Simulation summary

formula, case, theory, remark, "infrared intensity I⊥ (per cell, field perpendicular to the surface plane) [km/mol]"
α-quartz SiO2(10-10) with 7.6 vicinal silanols per nm², "band of the antisymmetric Si-O stretch of O bonded to two Si (one mode per cell) at the reacting site after the step O-H* + SiMe3(NMe2) → O-SiMe3* + HNMe2, slab model with a cell area of 1.3 nm²", HSE06-D3(BJ), not checked against measurements; the product may have lower forms, 210